According to mBEEF, SnPb2STe2 (P-3m1) has a hole effective mass (harmonic mean over directions) of 0.099 m_e.